DFT results

optB88-vdW run on Na (Im-3m) finished: compression modulus = 10 GPa; vs observed: bulk modulus 6.8 GPa (isothermal)
CHGNet 0.3.0 (machine-learned potential) run on LaScHf2O7 (C2, #5), [010] axis strained uniaxially by -0.8% finished: strain energy E_s = 0.166 meV atom⁻¹, σ (uniaxial, tension positive) = -0.401 GPa
PET-OMAD-S (machine-learned potential) run on CsAsCl4 (Cmmm, #65) finished: volume per atom = 34.2 Å3/atom
HSE06@PBE run on Li2LuCl5 (I4/m) finished: calculated lowest direct band-gap energy E_dir = 6.506 eV